Computed values

adsorbate-free Au(111) surface, ordered monolayer of the phosphonic acid C12H11O3P (R-PO(OH)2 → RPO3H* + ½ H2, R = biphenyl-4-yl), packing density 4.58 molecules/nm², 2 per supercell by rev-vdW-DF2 (remark: this kind of calculation missed its lab check; such changes were mostly too negative; without the herringbone reconstruction) => Φ_coated − Φ_uncoated -1.44 eV
adsorbate-free Al(111) surface, ordered monolayer of the amine C8H19N (R-NH2 → RNH2*, R = octyl), packing density 4.84 molecules/nm², 1 per supercell by r²SCAN+rVV10 on rev-vdW-DF2 geometries (remark: this kind of calculation missed its lab check; such changes were mostly too negative; a thicker slab binds a little more weakly) => Φ_coated − Φ_uncoated -2.89 eV
adsorbate-free Ir(111) surface, ordered monolayer of the phosphonic acid C6H6F9O3P (R-PO(OH)2 → RPO3H* + ½ H2, R = 1H,1H,2H,2H-perfluorohexyl), packing density 2.62 molecules/nm², 1 per supercell by rev-vdW-DF2 (remark: this kind of calculation missed its lab check; such changes were mostly too negative) => Φ_coated − Φ_uncoated 0.06 eV
pristine NiAl(110), ordered monolayer of the phosphonic acid C12H24F3O3P (R-PO(OH)2 → RPO3H* + ½ H2, R = 12,12,12-trifluorododecyl), packing density 3.46 molecules/nm², 2 per supercell by BEEF-vdW on rev-vdW-DF2 geometries (remark: this kind of calculation missed its lab check; such changes were mostly too negative) => Φ_coated − Φ_uncoated -0.48 eV
Si(110), with one H on each top Si atom, ordered monolayer of the alkyne C12H5F17 (Si-H* + R-C≡CH → Si-CH=CHR*, R = 1H,1H,2H,2H-perfluorodecyl), 3.19 molecules per nm², 2 per cell by BEEF-vdW on rev-vdW-DF2 geometries (remark: this kind of calculation missed its lab check; such changes were mostly too negative) => change in work function after coating, taken as the vacuum-level step with band bending neglected 0.30 eV
bare WC(0001), ending in W, ordered monolayer of the amine C18H39N (R-NH2 → RNH2*, R = octadecyl), packing density 3.9 molecules/nm², 2 per supercell by r²SCAN+rVV10 on rev-vdW-DF2 geometries (remark: this kind of calculation missed its lab check; such changes were mostly too negative) => Φ_coated − Φ_uncoated -2.68 eV
bare wurtzite ZnO(10-10), ordered monolayer of the phosphonic acid C12H24F3O3P (R-PO(OH)2 → RPO3H* + H*, R = 12,12,12-trifluorododecyl, H* on a surface anion), 2.39 molecules per nm², 2 per cell by r²SCAN+rVV10 on rev-vdW-DF2 geometries (remark: this kind of calculation missed its lab check; such changes were mostly too negative; protons moved, so the layer isn't quite the equation's product) => change in work function after coating, taken as the vacuum-level step with band bending neglected 0.99 eV
clean rutile TiO2(110) slab, ordered monolayer of the carboxylic acid C7HF5O2 (R-COOH → RCOO* + H*, R = pentafluorophenyl, H* on a surface anion), packing density 2.09 molecules/nm², 2 per supercell by r²SCAN+rVV10 on rev-vdW-DF2 geometries (remark: this kind of calculation missed its lab check; sensitive to the slab's thickness; such changes were mostly too negative) => change in work function after coating, taken as the vacuum-level step with band bending neglected -0.60 eV
unmodified ZrO2(001) in the monoclinic phase, ordered monolayer of the amine C10H6F17N (R-NH2 → RNH2*, R = 1H,1H,2H,2H-perfluorodecyl), packing density 1.86 molecules/nm², 1 per supercell by BEEF-vdW on rev-vdW-DF2 geometries (remark: this kind of calculation missed its lab check; such changes were mostly too negative; the surface may rebuild to a lower form) => change in work function after coating, taken as the vacuum-level step with band bending neglected -0.53 eV
adsorbate-free Cu(110) surface, ordered monolayer of the carboxylic acid C9H18O2 (R-COOH → RCOO* + ½ H2, R = octyl), packing density 5.58 molecules/nm², 1 per supercell by rev-vdW-DF2 (remark: this kind of calculation missed its lab check; such changes were mostly too negative; a thicker slab binds a little more weakly) => Φ_coated − Φ_uncoated -0.12 eV
bare rutile GeO2(110), ordered monolayer of the phosphonic acid C6H7O3P (R-PO(OH)2 → RPO3H* + H*, R = phenyl, H* on a surface anion), 3.74 molecules per nm², 2 per cell by r²SCAN+rVV10 on rev-vdW-DF2 geometries (remark: this kind of calculation missed its lab check; sensitive to the slab's thickness; such changes were mostly too negative; a proton has passed between the heads, so the equation gives their average form) => change in work function after coating, taken as the vacuum-level step with band bending neglected -2.74 eV
adsorbate-free Nb(110) surface, ordered monolayer of the thiol C18H38S (R-SH → RS* + ½ H2, R = octadecyl), packing density 4.34 molecules/nm², 1 per supercell by rev-vdW-DF2 (remark: this kind of calculation missed its lab check; such changes were mostly too negative) => Φ_coated − Φ_uncoated -2.13 eV
adsorbate-free Rh(111) surface, ordered monolayer of the phosphonic acid C8H19O3P (R-PO(OH)2 → RPO3H* + ½ H2, R = octyl), packing density 4.6 molecules/nm², 2 per supercell by rev-vdW-DF2 (remark: this kind of calculation missed its lab check; such changes were mostly too negative) => Φ_coated − Φ_uncoated -1.58 eV
bare ZrN(100), ordered monolayer of the carboxylic acid C7H6O2 (R-COOH → RCOO* + ½ H2, R = phenyl), 3.18 molecules per nm², 1 per cell by rev-vdW-DF2 (remark: this kind of calculation missed its lab check; such changes were mostly too negative) => Φ_coated − Φ_uncoated -0.14 eV
adsorbate-free W(110) surface, ordered monolayer of the carboxylic acid C7H5F9O2 (R-COOH → RCOO* + ½ H2, R = 1H,1H,2H,2H-perfluorohexyl), packing density 2.36 molecules/nm², 1 per supercell by optB88-vdW on rev-vdW-DF2 geometries (remark: this kind of calculation missed its lab check; such changes were mostly too negative; noisy by about 0.05 eV; a carboxylate has bent over, and binds through its carbon too) => Φ_coated − Φ_uncoated 0.30 eV
pristine AlN(10-10), ordered monolayer of the sulfonic acid C4H10O3S (R-SO3H → RSO3* + H*, R = butyl, H* on a surface anion), packing density 4.32 molecules/nm², 2 per supercell by r²SCAN+rVV10 on rev-vdW-DF2 geometries (remark: this kind of calculation missed its lab check; such changes were mostly too negative) => change in work function after coating, taken as the vacuum-level step with band bending neglected -0.18 eV
pristine TiN(100), ordered monolayer of the carboxylic acid C12H25NO2 (R-COOH → RCOO* + ½ H2, R = 11-aminoundecyl), packing density 4.48 molecules/nm², 2 per supercell by optB88-vdW on rev-vdW-DF2 geometries (remark: this kind of calculation missed its lab check; such changes were mostly too negative; noisy by about 0.05 eV) => Φ_coated − Φ_uncoated -0.69 eV
adsorbate-free Co(0001) surface, ordered monolayer of the phosphonic acid C11H26NO3P (R-PO(OH)2 → RPO3H* + ½ H2, R = 11-aminoundecyl), packing density 3.17 molecules/nm², 1 per supercell by rev-vdW-DF2 (remark: this kind of calculation missed its lab check; such changes were mostly too negative) => Φ_coated − Φ_uncoated -1.61 eV
bare (0001)-oriented α-Al2O3 substrate, ordered monolayer of the carboxylic acid C8H8O2 (R-COOH → RCOO* + H*, R = benzyl, H* on a surface anion), packing density 3.41 molecules/nm², 2 per supercell by rev-vdW-DF2 (remark: this kind of calculation missed its lab check; such changes were mostly too negative) => change in work function after coating, taken as the vacuum-level step with band bending neglected -1.20 eV
pristine RuO2(110), ordered monolayer of C6H6O (R-OH → RO* + H*, R = phenyl, H* on a surface anion), packing density 5.1 molecules/nm², 2 per supercell by optB88-vdW on rev-vdW-DF2 geometries (remark: this kind of calculation missed its lab check; r2SCAN+rVV10's magnetism here may be an artefact; such changes were mostly too negative; noisy by about 0.05 eV; without spin, though the layer may be magnetic) => Φ_coated − Φ_uncoated -2.06 eV
pristine RuAl(110), ordered monolayer of the alcohol C18H38O (R-OH → RO* + ½ H2, R = octadecyl), packing density 5.32 molecules/nm², 2 per supercell by optB88-vdW on rev-vdW-DF2 geometries (remark: this kind of calculation missed its lab check; r2SCAN+rVV10's magnetism here may be an artefact; such changes were mostly too negative; noisy by about 0.05 eV) => Φ_coated − Φ_uncoated -2.18 eV
4H-SiC(0001), with one OH on each top Si atom, ordered monolayer of the aminosilane C16H34F3NSi (O-H* + R-SiMe2(NMe2) → O-SiMe2R* + HNMe2, R = 12,12,12-trifluorododecyl), packing density 2.44 molecules/nm², 1 per supercell by rev-vdW-DF2 (remark: this kind of calculation missed its lab check; on the hexagonally stacked one of this polytype's two terraces; such changes were mostly too negative; the uncoated slab has two close forms, which differ in work function) => change in work function after coating, taken as the vacuum-level step with band bending neglected 0.48 eV
adsorbate-free Ta(110) surface, ordered monolayer of the phosphonic acid C11H26NO3P (R-PO(OH)2 → RPO3H* + ½ H2, R = 11-aminoundecyl), packing density 5.21 molecules/nm², 2 per supercell by BEEF-vdW on rev-vdW-DF2 geometries (remark: this kind of calculation missed its lab check; such changes were mostly too negative) => Φ_coated − Φ_uncoated -2.93 eV
adsorbate-free Ru(0001) surface, ordered monolayer of the amine C10H6F17N (R-NH2 → RNH2*, R = 1H,1H,2H,2H-perfluorodecyl), packing density 2.65 molecules/nm², 1 per supercell by r²SCAN+rVV10 on rev-vdW-DF2 geometries (remark: this kind of calculation missed its lab check; such changes were mostly too negative) => Φ_coated − Φ_uncoated -1.32 eV